According to r²SCAN+SOC, B substituting for N in Zr5Ge3N (P63/mcm) (1 in 4) has a N(E) within ~0.4 eV of EF of 0.462 states/eV per atom. At the SevenNet-l3i5 (machine-learned potential) level, NiPt2Ag5 (Cmmm) shows a B0 of 129 GPa.